Computed values

crystal	case	method	remark	(+1/-1) charge transition level above the VBM of amorphous In$_{2}$O$_{3}$ [eV]
interstitial H near the interface of amorphous HfO2 on amorphous In2O3	0.9 Å into the amorphous In2O3 from interface 1, bonded to 1 O at charge +1, bonded to 2 In at charge -1	r2SCAN	one site in one model; one charge is only metastable; its depth differs with its charge; the same calculation in HSE06 missed its lab check	2.82